Calculated properties

a free-standing (100) film of 8 cation layers cut from tetragonal (P42/nmc) Hf0.5Zr0.5O2, indexed on a 3.6 × 3.6 × 5.2 Å cell, Hf and Zr in alternate planes, with 3 HF taken up on each face per 37 Å² cell by r²SCAN+rVV10 (remark: not checked against measurements; it may have no barrier to the lower form; sensitive to the arrangement of H; only metastable) → average net cation charge from Bader analysis in cation layer 7, counted from the termination with the higher vacuum level 2.68 e, average net cation charge from Bader analysis in cation layer 8, counted from the termination with the higher vacuum level 2.70 e
free-standing (011) slab of nonpolar orthorhombic (Pbcn) HfO2 with 8 cation layers, indexed on a 4.9 × 5.7 × 5.2 Å cell, with 2 H2O taken up on each face per 38 Å² cell by r²SCAN+rVV10 (remark: not checked against measurements; sensitive to the arrangement of H) → average net cation charge from Bader analysis in cation layer 7, counted from the termination with the higher vacuum level 2.67 e, average net cation charge from Bader analysis in cation layer 8, counted from the termination with the higher vacuum level 2.64 e